Calculated properties

formula & symmetry & method & result \\
\hline
Co3ZnAl2 intermetallic & P4/mmm & PET-OMat-S (machine-learned potential) & elastic stiffness c44 134.5 GPa; Poisson's ratio νH in the Hill approximation 0.248; polycrystalline longitudinal elastic wave velocity vl 6.616 km s⁻¹; aggregate shear-wave velocity VS 3.828 km s⁻¹; elastic Debye temperature θD 557.7 K \\
cesium sodium cerium chloride CsNa2CeCl6 & R3 & MGGAC & largest local spin magnetic moment μ_spin 1.043 μB \\
zirconium gold phosphide Zr6AuP2 & P-62m & WC & DOS within ~0.2 eV of EF 0.765 states/eV per atom \\
Cs3SO4H & P-43m & PBEsol & bulk modulus B 21 GPa \\